DFT results

Formula  Space group  Case  Method  Remark  Result
CaF2  -  H migration by the interstitial mechanism, fluorite-type, charge +1  HSE06  this method missed its lab check  migration barrier (in all three dimensions) 0.52 eV
orthorhombic BaN2O2Si2  #60  Vac_Ba migration, ion charge: 2, path: the easiest  r2SCAN on a learned potential's paths  -  migration barrier 0.74 eV
tetragonal O2Ti  #136  H_i migration, rutile, q=+1  HSE06  The test that the top is a first-order saddle didn't settle  migration barrier (along [0 0 1]) 0.72 eV
monoclinic O12ScY7  #15  Vac_O migration, ion charge: -2, path: the easiest  r2SCAN on a learned potential's paths  -  migration barrier 1.01 eV
HfO2  -  diffusion of Hf-site Ta via Hf vacancies, monoclinic, q=-3  r2SCAN  this method missed its lab check  migration barrier (along [0 0 1]) 3.43 eV
NbPtBe  Pnma  Be migration by the interstitial mechanism, path: the easiest  r2SCAN on a learned potential's paths  -  migration barrier 0.85 eV
Al2O3  -  Sn_i migration, corundum, q=+4  HSE06  1 of the search's elastic bands or relaxations gave no result, which could hide a lower path; In r2SCAN a form with the displaced host atom further from the guest, or the host further rearranged, lies up to 0.4 eV below the lowest compact form; r2SCAN's value in the smaller cell, where this and the later corrections are taken, differs from the larger cell's by 0.21 eV; this method missed its lab check  migration barrier (in all three dimensions) 3.81 eV
orthorhombic GaLaO3  #62  Vac_La migration, ion charge: 3, path: the easiest  r2SCAN on a learned potential's paths  -  migration barrier 3.52 eV
tetragonal Ba8O24Ti7Zr  #107  Vac_O migration, ion charge: -2, path: the easiest  HSE06 on a learned potential's paths  -  migration barrier 0.66 eV
Sr2FeTaO6  P21/c  Sr migration by the vacancy mechanism, charge: 2, path: the easiest  HSE06 on a learned potential's paths  -  migration barrier 3.27 eV
hexagonal MoS2  #194  He_i migration, bulk 2H, q=0  HSE06  -  migration barrier (within the (0 0 1) plane) 0.81 eV
monoclinic Ga2O3  #12  interstitial vanadium diffusion, β-phase, q=+3, unpaired electrons: 2  HSE06  In r2SCAN a form with the displaced host atom further from the guest, or the host further rearranged, lies up to 0.2 eV below the lowest compact form  migration barrier (along [0 0 1]) 0.72 eV
cubic GaSb  #216  H_i migration, zinc-blende, q=-1  r2SCAN  -  migration barrier (in all three dimensions) 0.91 eV
MgSb2F12  P-1  Mg migration by the vacancy mechanism, charge: 2, path: the easiest  HSE06 on a learned potential's paths  -  migration barrier 1.77 eV
Si  Fd-3m  Ti migration by the interstitial mechanism, diamond-cubic, charge 0, unpaired electrons: 2  r2SCAN  -  migration barrier (in all three dimensions) 1.86 eV
cubic InP  #216  C_i migration, zinc-blende, q=+2  r2SCAN  -  migration barrier (in all three dimensions) 1.17 eV
cubic C  #227  interstitial vanadium diffusion, diamond-cubic, q=0, unpaired electrons: 1  HSE06  -  migration barrier (in all three dimensions) 1.87 eV
GeO2  -  diffusion of O-site N via O vacancies, α-quartz, q=+1  r2SCAN  r2SCAN's barrier changed by -0.34 eV from the smaller supercell to the larger, so it may not be converged in the cell's size; In r2SCAN a form with the empty site further from the guest, or the host further rearranged, lies up to 1.4 eV below the lowest compact form; The r2SCAN search in 243 sites also met a path whose top is at only about 2.0 eV; this method missed its lab check  migration barrier (in all three dimensions) 2.86 eV
rhombohedral AlLaO3  #167  Au_i migration, rhombohedral, q=+3  HSE06  -  migration barrier (in all three dimensions) 3.05 eV
AsGa  -  Zr_i migration, zinc-blende, q=+1, unpaired electrons: 3  HSE06  If the spin changes on the way, to 1 unpaired electrons, the barrier in r2SCAN could be as low as 1.26 eV  migration barrier (in all three dimensions) 2.23 eV
triclinic Hf3O8Ti  #2  Vac_O migration, ion charge: -2, path: the easiest  HSE06 on a learned potential's paths  -  migration barrier 0.88 eV
cubic CSi  #216  Pt_i migration, 3C, q=0  r2SCAN  -  migration barrier (in all three dimensions) 2.22 eV
orthorhombic GaO6Y3  #36  Vac_O migration, ion charge: -2, path: the easiest  r2SCAN on a learned potential's paths  -  migration barrier 0.83 eV
CdTe  -  diffusion of Cd-site Al via Cd vacancies, zinc-blende, q=-1  CCSD(T) embedded in RPA+  this method missed its lab check  migration barrier (in all three dimensions) 1.66 eV